With DFT-PBEsol, we obtain for ordered NiRuCo₂Si₁.₅Ge₀.₅ (space group Pm, #6) a DOS within ~0.4 eV of E_F of 0.867 states/eV per atom, a spin polarization near the Fermi level of -6.07 %, a maximum local spin moment of 0.367 μB and an alloy formation enthalpy from the Pm parent compounds Ru₄Co₄Si₃Ge and Ni₄Co₄Si₃Ge of -0.479 meV per atom. Calculations on GaAl₃N₃P (space group Cm, #8) with DFT-HSE06 yield a theoretical width of the largest electronic gap close to E_F of 1.112 eV and a theoretical electronic gap between occupied and empty levels of 1.112 eV. Calculations on CoPdNi₄ (space group Cmmm, #65) with EAM (force field) yield a cell volume per atom of 11.7 Å^3/atom. Calculations on a (112̄0)-oriented surface of Fe₃Co₂Ni (space group P3m1, #156) (t_film = 7.3 Å) with HISS (remark: not the ground state) yield a maximum local spin moment of 3.319 μB. Calculations on a (110)-oriented surface of chalcopyrite CdSnSb₂ (t_film = 18.4 Å) with DFT-r2SCAN yield an average nearest-neighbor distance of 2.812 Å, a slab thickness d between the centres of the outermost atoms of 17.13 Å and a minimum distance between any two atoms of 2.735 Å. Calculations on Sn₂Ge₅ (space group Cm, #8) with DFT-HSE06 yield a DOS within ~0.4 eV of E_F of 0.039 states/eV per atom. Calculations on the (10-10) surface of Ti3Cu4Ge2 (space group P-62m) (10.6 Å film) with DFT-r2SCAN yield a DOS within ~0.2 eV of E_F of 0.607 states/eV per atom. With DFT-HSE06, we obtain for a (001)-oriented surface of PtCuAl₄ (space group C2/m, #12) (t_film = 7.0 Å) a DOS within ~0.2 eV of E_F of 0.340 states/eV per atom. Calculations on a (101̄0)-oriented surface of Sr₂RhGa₆ (space group P3̄m1, #164) (t_film = 15.6 Å) with DFT-PBEsol yield a WF of 2.66 eV. With PET-OMat-S (machine-learned potential), we obtain for Ti6Ir5 (space group Cmmm) a lowest Γ-point phonon frequency excluding acoustic modes (imaginary reported as negative) of 77.20 cm⁻¹. With DFT-PBEsol, we obtain for a Ge_In center in Ti₂Pd₂InSb (space group Fdd2, #43) (site fraction 1/4) an energy of substitution of -0.20 eV. With DFT-r2SCAN, we obtain for Ga₂Se₂Te (space group I4₁md, #109) a bulk modulus B_0 of 26 GPa.